Calculated properties

PBEsol+D3(BJ) run on Au2SbAsS4 [P1] finished: harmonic mean of the directional hole effective masses = 0.557 mₑ
optB88-vdW run on InAsS3 [Cmc21] finished: harmonic mean of the directional hole effective masses = 0.729 mₑ